DFT results

B2GP-PLYP-D3(BJ)//ωB97X-D3(BJ) run on gas-phase dissociative electron attachment e⁻ + TeCl(NEtMe) → TeCl⁻ + NEtMe (remark: not checked against measurements) finished: thermochemical threshold energy at 0 K = -0.27 eV
ωB97M-V//ωB97X-D3(BJ) run on reaction HfF3Cl(g) + e⁻ → HfF3(g) + Cl⁻(g) (remark: not checked against measurements) finished: thermochemical threshold energy at 0 K = 1.75 eV
B2GP-PLYP-D3(BJ)//ωB97X-D3(BJ) run on gas-phase dissociative electron attachment e⁻ + Ga(O)Me → GaMe + O⁻ (remark: not checked against measurements) finished: thermochemical threshold energy at 0 K = 3.10 eV
PBE0-D3(BJ)//ωB97X-D3(BJ) run on reaction TaHF3(g) + e⁻ → TaHF2⁺(g) + F(g) + 2e⁻ (remark: not checked against measurements) finished: thermochemical threshold energy at 0 K = 14.05 eV
ωB97M-V//ωB97X-D3(BJ) run on reaction SbF2Br(g) + e⁻ → SbF2⁺(g) + Br(g) + 2e⁻ (remark: not checked against measurements) finished: thermochemical threshold energy at 0 K = 11.58 eV
B2GP-PLYP-D3(BJ)//ωB97X-D3(BJ) run on gas-phase dissociative ionization e⁻ + GeF4(thf) → GeF4 + THF⁺ + 2 e⁻, thf: tetrahydrofuran (remark: not checked against measurements) finished: thermochemical threshold energy at 0 K = 9.94 eV
PBE0-D3(BJ)//ωB97X-D3(BJ) run on gas-phase dissociative ionization e⁻ + Pd(hfac)2 → Pd(hfac) + hfac⁺ (rearranged) + 2 e⁻, hfac: hexafluoroacetylacetonato (remark: not checked against measurements) finished: thermochemical threshold energy at 0 K = 13.54 eV
CCSD(T)//ωB97X-D3(BJ) run on electron-impact production of O⁺ from gaseous ZnO with neutral Zn and 2 free electrons in the final state (remark: not checked against measurements; the neutral has a lower form) finished: thermochemical threshold energy at 0 K = 14.56 eV
CCSD(T)//ωB97X-D3(BJ) run on gas-phase DEA channel PtO(OH)2 + e⁻ → PtO(OH)⁻ + OH (remark: not checked against measurements; some of this molecule's thresholds have a large triples correction) finished: thermochemical threshold energy at 0 K = -0.52 eV
PBE0-D3(BJ)//ωB97X-D3(BJ) run on gas-phase dissociative ionization e⁻ + MoO2Cl(OtBu) → MoOCl(OtBu) + O⁺ + 2 e⁻ (remark: not checked against measurements) finished: thermochemical threshold energy at 0 K = 19.98 eV
r²SCAN-D4//ωB97X-D3(BJ) run on gas-phase InF2⁺ production via e⁻ + InF2(NH2) → InF2⁺ + NH2 + 2e⁻ (remark: not checked against measurements) finished: thermochemical threshold energy at 0 K = 11.74 eV
ωB97M-V//ωB97X-D3(BJ) run on reaction PtOCl2(g) + e⁻ → PtOCl⁺(g) + Cl(g) + 2e⁻ (remark: not checked against measurements; a ground state's spin is unsure) finished: thermochemical threshold energy at 0 K = 12.61 eV
ωB97M-V//ωB97X-D3(BJ) run on gas-phase dissociative ionization e⁻ + Mo(PhEt) → Mo⁺ + PhEt + 2 e⁻, PhEt: ethylbenzene (remark: not checked against measurements) finished: thermochemical threshold energy at 0 K = 8.14 eV
B2GP-PLYP-D3(BJ)//ωB97X-D3(BJ) run on gas-phase dissociative ionization e⁻ + Ta(NtBu)(NMe2) → Ta(NtBu) + NMe2⁺ + 2 e⁻ (remark: not checked against measurements; a ground state's spin is unsure; the ion is taken intact, though it has a lower isomer) finished: thermochemical threshold energy at 0 K = 12.66 eV
ωB97M-V//ωB97X-D3(BJ) run on gas-phase dissociative ionization e⁻ + Ge(allyl)Me3 → Ge(allyl)Me2⁺ + CH3 + 2 e⁻ (remark: not checked against measurements) finished: thermochemical threshold energy at 0 K = 9.43 eV
B2GP-PLYP-D3(BJ)//ωB97X-D3(BJ) run on H-loss channel forming PH2⁻ in DEA to gaseous PH3 (remark: not checked against measurements) finished: thermochemical threshold energy at 0 K = 2.28 eV
r²SCAN-D4//ωB97X-D3(BJ) run on electron ionization of gaseous Ir(NH2)2 with neutral loss of Ir(NH2) to leave NH2⁺ and 2 free electrons (remark: not checked against measurements) finished: thermochemical threshold energy at 0 K = 14.76 eV
CCSD(T)//ωB97X-D3(BJ) run on electron-impact fragmentation of VO(OH)2 gas into the positive ion VO(OH)⁺ and the negative ion OH⁻ (remark: not checked against measurements; some of this molecule's thresholds have a large triples correction) finished: thermochemical threshold energy at 0 K = 11.14 eV
PBE0-D3(BJ)//ωB97X-D3(BJ) run on gas-phase dissociative ionization e⁻ + GeH3(NHMe) → GeH2(NHMe) + H⁺ + 2 e⁻ (remark: not checked against measurements) finished: thermochemical threshold energy at 0 K = 16.88 eV
CCSD(T)//ωB97X-D3(BJ) run on gas-phase dissociative ionization e⁻ + GaEtCl2 → GaEtCl⁺ + Cl + 2 e⁻ (remark: not checked against measurements) finished: thermochemical threshold energy at 0 K = 11.28 eV
ωB97M-V//ωB97X-D3(BJ) run on gas-phase ion-pair formation e⁻ + ZnCl2(OMe2) → ZnCl2⁻ + Me2O⁺ + e⁻ (remark: not checked against measurements) finished: thermochemical threshold energy at 0 K = 9.36 eV
PBE0-D3(BJ)//ωB97X-D3(BJ) run on gas-phase dissociative ionization e⁻ + acnac → CH3C(O)CHC(CH3)N⁺ (rearranged) + CH3 + 2 e⁻, parent molecule: the neutral radical of the 4-methylamino-3-penten-2-onato ligand (remark: not checked against measurements) finished: thermochemical threshold energy at 0 K = 8.69 eV
ωB97M-V//ωB97X-D3(BJ) run on reaction OsF6(g) + e⁻ → OsF5(g) + F⁻(g) (remark: not checked against measurements) finished: thermochemical threshold energy at 0 K = -0.07 eV
r²SCAN-D4//ωB97X-D3(BJ) run on gas-phase dissociative ionization e⁻ + RhCp(CO)2 → RhCp(CO)⁺ + CO + 2 e⁻ (remark: not checked against measurements) finished: thermochemical threshold energy at 0 K = 9.43 eV
B2GP-PLYP-D3(BJ)//ωB97X-D3(BJ) run on the gas-phase dissociative ionization e⁻ + COBr → CBr⁺ + O + 2 e⁻ (remark: not checked against measurements) finished: thermochemical threshold energy at 0 K = 16.30 eV
ωB97M-V//ωB97X-D3(BJ) run on gas-phase ion-pair formation e⁻ + GaMe2(O2CH) → GaMe(O2CH)⁺ + CH3⁻ + e⁻ (remark: not checked against measurements) finished: thermochemical threshold energy at 0 K = 9.95 eV
PBE0-D3(BJ)//ωB97X-D3(BJ) run on reaction MnO2F(g) + e⁻ → MnOF⁺(g) + O(g) + 2e⁻ (remark: not checked against measurements; a ground state's spin is unsure) finished: thermochemical threshold energy at 0 K = 13.66 eV
ωB97M-V//ωB97X-D3(BJ) run on gas-phase ion-pair formation e⁻ + SeEtF → SeF⁻ + C2H5⁺ + e⁻ (remark: not checked against measurements) finished: thermochemical threshold energy at 0 K = 8.45 eV
r²SCAN-D4//ωB97X-D3(BJ) run on gas-phase dissociative electron attachment e⁻ + AlH2(nPr) → AlH(nPr)⁻ + H (remark: not checked against measurements) finished: thermochemical threshold energy at 0 K = 2.55 eV
r²SCAN-D4//ωB97X-D3(BJ) run on gas-phase dissociative ionization e⁻ + Ni(MeCp)F → Ni(MeCp)⁺ + F + 2 e⁻ (remark: not checked against measurements; a ground state's spin is unsure) finished: thermochemical threshold energy at 0 K = 11.97 eV
PBE0-D3(BJ)//ωB97X-D3(BJ) run on gas-phase ion-pair formation e⁻ + Me2NNH2 → NMe2⁺ + NH2⁻ + e⁻, parent molecule: 1,1-dimethylhydrazine (remark: not checked against measurements; a ground state's spin is unsure; the ion is taken intact, though it has a lower isomer) finished: thermochemical threshold energy at 0 K = 10.63 eV
B2GP-PLYP-D3(BJ)//ωB97X-D3(BJ) run on electron ionization of gaseous HfCl(NH2) with neutral loss of HfCl to leave NH2⁺ and 2 free electrons (remark: not checked against measurements; the spin-orbit correction may lower a closed shell slightly too much; spin-contaminated) finished: thermochemical threshold energy at 0 K = 15.68 eV